Calculated properties

amorphous HfO2 with 6.7 OH per nm², carrying the product of O-H* + MoO2Br2 → O-MoO2Br* + HBr, H2 adsorbed, 1.19 nm² cell by transition-state theory on ωB97M-V//r2SCAN+rVV10 (remark: not checked against measurements; one patch of a glass that a learned potential made) -> activation energy for molecular desorption from the Arrhenius equation at 250 °C 0.06 eV, log10 of the molecular desorption rate constant in s⁻¹ at 150 °C 12.3, log10 of the molecular desorption rate constant in s⁻¹ at 250 °C 12.4, log10 of the molecular desorption rate constant in s⁻¹ at 350 °C 12.5, log10 of the molecular desorption rate constant in s⁻¹ at 450 °C 12.6